Computed values

Crystal & System & Method & Sn-N Wiberg bond order (bond to the leaving group) & Intrinsic atomic orbital charge on the central Sn [e] & Intrinsic atomic orbital charge on the leaving N [e] \\
\hline
second transition state in the aqueous cleavage of the Sn-N bond of Sn(OH)3-NHSn(OH)3 (a cluster model of the oxidised surface of a nitride of Sn) by H2O2 (keeping its O-O bond) & 3 further explicit waters, etchant at 1 mol/L, a path on which the metal first binds the new group; at this point: Sn-N breaks and H transfer & ωB97M-V/SMD//B3LYP-D4 & 0.08 & 1.93 & -0.98 \\